| formula | space group | functional | result |
|---|---|---|---|
| Fr2NbSCl5 | I4mm | r²SCAN+rVV10 | second-order elastic constant C11 27.6 GPa; second-order elastic constant C12 7.4 GPa; second-order elastic constant C13 11.4 GPa; second-order elastic constant C33 21.1 GPa; second-order elastic constant C44 8.6 GPa; second-order elastic constant C66 4.8 GPa |
| KSi₂N₃ | Cmc2₁, No. 36 | DFT-r2SCAN | second-order elastic constant C44 137 GPa; second-order elastic constant C55 93.2 GPa; second-order elastic constant C66 111 GPa |
| GaAg₃La | Cm, No. 8 | DFT-r2SCAN | second-order elastic constant C46 -2.1 GPa |
| K₂Ru(SO₄)₂·6H₂O | P2₁/c, No. 14 | DFT-r2SCAN | second-order elastic constant C44 10.6 GPa; second-order elastic constant C55 13.9 GPa; second-order elastic constant C66 9.5 GPa; second-order elastic constant C15 -5.3 GPa; second-order elastic constant C25 1.1 GPa; second-order elastic constant C35 0.2 GPa |
| K4Bi2O5 | P-1 | DFT-r2SCAN | second-order elastic constant C45 -1.2 GPa; second-order elastic constant C46 0.0 GPa; second-order elastic constant C56 -0.2 GPa |
| PtSeS | P2₁/m, No. 11 | r²SCAN+rVV10 | second-order elastic constant C44 65.8 GPa; second-order elastic constant C55 22.8 GPa; second-order elastic constant C66 22.8 GPa; second-order elastic constant C15 0.4 GPa; second-order elastic constant C25 -14.9 GPa; second-order elastic constant C35 14.0 GPa |
| Ag₂SiS₃ | P2₁/c, No. 14 | DFT-r2SCAN | second-order elastic constant C11 59.2 GPa; second-order elastic constant C12 37.2 GPa; second-order elastic constant C13 32.0 GPa; second-order elastic constant C22 66.7 GPa; second-order elastic constant C23 33.4 GPa; second-order elastic constant C33 53.0 GPa |
| Nb₈HfB₁₂ | Immm, No. 71 | DFT-r2SCAN | second-order elastic constant C11 574 GPa; second-order elastic constant C12 164 GPa; second-order elastic constant C13 113 GPa; second-order elastic constant C22 486 GPa; second-order elastic constant C23 157 GPa; second-order elastic constant C33 575 GPa |